DFT results

Calculations on RuTa2N2 in I4/mmm with r2SCAN yield a formation energy of -0.9 eV per atom.

With r2SCAN, we obtain for MgCdSi2P4 in Pc a density of 3.11 g/cm³, an energy above competing phases of 2 meV/atom and a cohesive energy of 3.61 eV/atom.